DFT results

VTiSi2 [Cmmm], Y substituting for V, 1 in 8 by r²SCAN → a-axis lattice constant 3.722 Å, b lattice parameter 4.604 Å, cell parameter along the c axis 6.779 Å, average distance from the dopant site to its 12 nearest neighbors 3.033 Å, change in average atomic volume 6.780 %
InGaMgO₄ [R3m] by GGA-PBE → a-axis lattice constant 3.384 Å, cell parameter along the c axis 25.58 Å, density ρ 5.359 g/cm³, mean nearest-neighbour (NN) spacing 2.011 Å, smallest interatomic separation 1.952 Å
VSe2, sheet by GGA-PBE → a-axis lattice constant 3.346 Å, geometric thickness (center to center of the outermost atoms) 3.152 Å
CoAl [P63/mmc] by GGA-PBEsol → a-axis lattice constant 2.681 Å, cell parameter along the c axis 7.651 Å
InAlPAs [Cm] by GGA-PBEsol → a-axis lattice constant 7.083 Å, b lattice parameter 4.090 Å, cell parameter along the c axis 7.062 Å, density ρ 4.266 g/cm³, mean nearest-neighbour (NN) spacing 2.431 Å, average bond length from In to its 4 closest atoms 2.552 Å
SnPb₂S₃ [Immm] by GGA-PBEsol → a-axis lattice constant 4.126 Å, b lattice parameter 5.841 Å, cell parameter along the c axis 12.39 Å, density ρ 7.000 g/cm³, mean nearest-neighbour (NN) spacing 2.896 Å, smallest interatomic separation 2.870 Å
Ta₂O₅ [C2/m], F substitutional on O (site 2 of 3), 1-in-20 replacement by GGA-PBEsol → a-axis lattice constant 8.432 Å, b lattice parameter 6.870 Å, cell parameter along the c axis 5.515 Å, average distance from the dopant site to its 2 nearest neighbors 2.050 Å, change in average atomic volume -1.905 %
InNbSe₂Te₂ [P2/m], I substitutional on Te, with 25% iodine by PBE+D3(BJ) → a-axis lattice constant 6.168 Å, cell parameter along the c axis 6.971 Å, average distance from the dopant site to its 3 nearest neighbors 3.008 Å
CaPdPb [P6̄2m], Au substitutional on Pd (next to 3 Ca and 6 Pb), with 11.1% gold by GGA-PBEsol → a-axis lattice constant 7.834 Å, cell parameter along the c axis 3.875 Å, average distance from the dopant site to its 9 nearest neighbors 2.988 Å, change in average atomic volume 1.318 %
Au [Fm-3m] by GGA-PBEsol → a-axis lattice constant 4.104 Å, density ρ 18.92 g/cm³, mean nearest-neighbour (NN) spacing 2.902 Å, smallest interatomic separation 2.902 Å [lab value: a = 4.07 Å (face-centered cubic, 293 K, printed as angstrom, possibly old kX scale), density = 19.3 g/cm³ (pure)]
δ′-NbN [P6₃/mmc] by GGA-PBEsol → a-axis lattice constant 2.958 Å, cell parameter along the c axis 5.503 Å, density ρ 8.517 g/cm³, mean nearest-neighbour (NN) spacing 2.193 Å, smallest interatomic separation 2.193 Å [lab value: a = 2.968, c = 5.535 Å (δ (NbN II), hexagonal, X-ray powder diffraction); NbN (B1 (NaCl), Fm-3m): density = 8.43 g/cm³]
HfSnSi₂O₈ [I4̄m2], B substitutional on Si (site 1 of 2), with 25% boron by GGA-PBE → a-axis lattice constant 6.624 Å, cell parameter along the c axis 5.935 Å, average distance from the dopant site to its 4 nearest neighbors 1.496 Å, change in average atomic volume -1.861 %
ordered Hf₀.₅Zr₀.₅O₂ [Pc], F substitutional on O (site 4 of 4), with 12.5% fluorine by GGA-PBE (remark: doubtful) → a-axis lattice constant 5.259 Å
Cd₃SSeTe [P3m1] by GGA-PBEsol → a-axis lattice constant 4.335 Å, cell parameter along the c axis 21.34 Å
In₃AlGaAs₅ [Cm] by GGA-PBEsol → a-axis lattice constant 21.71 Å, b lattice parameter 4.181 Å, cell parameter along the c axis 5.919 Å, density ρ 5.240 g/cm³, mean nearest-neighbour (NN) spacing 2.509 Å, conventional unit-cell parameter β 105.8 °
α-LiBi, Zn substitutional on Li, with 12.5% zinc by r²SCAN → a-axis lattice constant 3.342 Å, cell parameter along the c axis 4.270 Å, average distance from the dopant site to its 12 nearest neighbors 3.221 Å, change in average atomic volume 0.850 %